Computed values

(101) surface of α-cristobalite SiO$_{2}$ with 4.9 Q³ silanols/nm², band of the bend of OH bonded to Si (mixed with the Si-O stretch of OH bonded to Si; motion of the slab's own bonds; the lower in wavenumber of 2 such; one mode per cell) at the reacting site after the step O-SiMe3* + Sn(NMe2)4 → O-Sn(NMe2)3* + SiMe3(NMe2) (earlier: SiMe3(NMe2) binds at O-H and loses NMe2 as HNMe2), 1.6 nm² cell / r2SCAN+rVV10 (remark: not checked against measurements; the product may have lower forms) / infrared intensity (per cell, field normal to the surface): 14 km/mol